Calculated properties

Calculations on vanadium (V, which isn't a vacancy) on Si's site next to interstitial H in 4H-SiC in P63mc (4H polytype, charge 0, Cs symmetry, local vibrational mode: the 2nd highest of 3, a bend or wag of H across its bond to C) with r²SCAN yield a harmonic frequency shift on replacing the defect's hydrogen with deuterium of -321.6 cm⁻¹, a harmonic H/D frequency ratio with the defect's H replaced by D of 1.321 and a harmonic wavenumber shift on replacing ¹²C with ¹³C at a neighboring site 1.11 Å from the defect H atom of -4.5 cm⁻¹. With r²SCAN, we obtain for the Pt_{Si}–H_{i} pair in silicon (charge -1, C1 but nearly Cs symmetry, local vibrational mode: the 3rd highest of 3, a bend or wag of H across its bond to Pt) (remark: the ground state's spin is unsure) a harmonic frequency shift Δω for ³⁰Si substituting for ²⁸Si at one neighbouring silicon site of -1.2 cm⁻¹. Calculations on the V_{Ga}–F_{i} pair in gallium nitride (charge -2, Cs symmetry, local vibrational mode: the only one, mainly a stretch of N-F) with r²SCAN yield a harmonic ¹⁴N → ¹⁵N isotope shift for an N atom 1.46 Å from the defect F atom of -15.9 cm⁻¹. Calculations on Mg on Hf's site next to interstitial H in monoclinic HfO2 in P21/c (charge -1, C1 symmetry, local vibrational mode: the 3rd highest of 3, a bend or wag of H across its bond to O) with r²SCAN (remark: its lab check passed, but had no case like this; may lie within the host's longitudinal optical band) yield a harmonic isotopic shift on replacing a nearby ¹⁶O with ¹⁸O of -7.0 cm⁻¹.